Simulation summary

KGa3 (F222), Al-for-Ga substitution (5-fold site), substituted fraction x = 1/18; HSE06; calculated largest energy gap near the Fermi level 0.512 eV; calculated energy of the lowest unoccupied state relative to the highest occupied state 0.512 eV
Mg4AlNbO8 (F-43m), neutral missing Mg atom, 56-atom simulation cell; PBEsol; calculated largest energy gap near the Fermi level 3.756 eV; calculated energy of the lowest unoccupied state relative to the highest occupied state 0.019 eV